Simulation summary

[transition-state theory on optB88-vdW//r²SCAN+rVV10] clean tungsten (110) surface, triethylaluminium adsorbed on a full inhibitor layer of butanethiol (bound by BuSH → C4H9S* + ½ H2; 6.1 per nm²), in-plane cell area 1.48 nm² (remark: not checked against measurements; with estimated vibrations): log10 of the rate constant of molecular desorption in s⁻¹ (150 °C) = 10.8, log10 of the rate constant of molecular desorption in s⁻¹ (250 °C) = 12.1, log10 of the rate constant of molecular desorption in s⁻¹ (350 °C) = 12.9
[transition-state theory on rev-vdW-DF2//r²SCAN+rVV10] bare Cu(111), HfCl4 adsorbed on a full inhibitor layer of p-toluidine (bound by toluidine → C7H8N* + ½ H2; 4.0 per nm²), less one molecule per cell,, 1.48 nm² cell (remark: not checked against measurements; it binds more strongly between the inhibitors; with estimated vibrations): log10 of the rate constant of molecular desorption in s⁻¹ (150 °C) = 12.6
[transition-state theory on optB88-vdW//r²SCAN+rVV10] Si(110), with one H on each top Si atom, (cyclopentadienyl)tris(dimethylamido)hafnium adsorbed, 1.25 nm² cell (remark: not checked against measurements): log10 of the rate constant of molecular desorption in s⁻¹ (150 °C) = 10.4, log10 of the rate constant of molecular desorption in s⁻¹ (250 °C) = 12.1
[transition-state theory on rev-vdW-DF2//r²SCAN+rVV10] non-crystalline SiO2 with 4.1 surface OH groups per square nanometer, Co(CO)3(NO) adsorbed on a full inhibitor layer of (dimethylamino)trimethylsilane (bound by SiMe3(NMe2) + H* → SiC3H9* + C2H7N; 2.8 per nm²), less one molecule per cell,, in-plane cell area 1.45 nm² (remark: not checked against measurements; one patch of a glass that a learned potential made; the slab has a lower form; with estimated vibrations): log10 of the rate constant of molecular desorption in s⁻¹ (150 °C) = 12.7
[transition-state theory on rev-vdW-DF2//r²SCAN+rVV10] clean ruthenium (0001) surface, dimethylbis(methylcyclopentadienyl)hafnium adsorbed on a full inhibitor layer of butanethiol (bound by BuSH → C4H9S* + ½ H2; 5.7 per nm²), less one molecule per cell,, in-plane cell area 1.57 nm² (remark: not checked against measurements; with estimated vibrations): log10 of the rate constant of molecular desorption in s⁻¹ (150 °C) = 12.2
[transition-state theory on optB88-vdW//r²SCAN+rVV10] amorphous HfO2 with 6.7 OH per nm², tetrakis(dimethylamido)hafnium adsorbed on a full inhibitor layer of 1-octanethiol (bound by OctSH + OH* → C8H17S* + H2O; 4.2 per nm²), less one molecule per cell,, 1.19 nm² cell (remark: not checked against measurements; one patch of a glass that a learned potential made; with estimated vibrations): log10 of the rate constant of molecular desorption in s⁻¹ (150 °C) = 7.7, log10 of the rate constant of molecular desorption in s⁻¹ (250 °C) = 9.9, log10 of the rate constant of molecular desorption in s⁻¹ (350 °C) = 11.4
[transition-state theory on rev-vdW-DF2//r²SCAN+rVV10] bare TiN(100) slab, inhibitor layer of pinacolborane (bound by HBpin → HBpin*), surface cell area 1.78 nm², 0.6 molecules nm⁻² (remark: r2SCAN+rVV10 missed its lab check on layers' densities and losses; its electronic state is in doubt): log10 of the rate constant of molecular desorption in s⁻¹ (150 °C) = 2.3, log10 of the rate constant of molecular desorption in s⁻¹ (250 °C) = 5.4, log10 of the rate constant of molecular desorption in s⁻¹ (350 °C) = 7.4, log10 of the rate constant of molecular desorption in s⁻¹ (450 °C) = 8.9